Simulation summary

We ran HSE06@PBE on the Ge2Si(11-20) surface in P3m1, #156 (5.9 Å film, hydrogen-capped) and found that its electron affinity is 2.92 eV.